When tetragonal (P42/nmc) HfO2 with Cd on 3.12% of the cation sites and compensating vacancies on 1.56% of the O sites (stress-free, one quasi-random Hf31CdO63 cell) is calculated with r²SCAN+rVV10, the effective coordination of Cd atoms is 6.1, the mean bond length of cadmium atoms is 2.297 Å, the effective coordination of Hf atoms is 6.5, the mean bond length of hafnium atoms is 2.132 Å, the effective coordination of O atoms is 3.3 and the mean bond length of oxygen atoms is 2.135 Å.

We ran r²SCAN+rVV10 on antipolar orthorhombic (Pbca) HfO2 with Cd on 6.25% of the cation sites and compensating vacancies on 3.12% of the O sites (stress-free, one quasi-random Hf30Cd2O62 cell) and found that its effective coordination of Cd atoms is 5.3, its mean bond length of cadmium atoms is 2.270 Å, its effective coordination of Hf atoms is 6.7, its mean bond length of hafnium atoms is 2.127 Å, its effective coordination of O atoms is 3.4 and its mean bond length of oxygen atoms is 2.129 Å.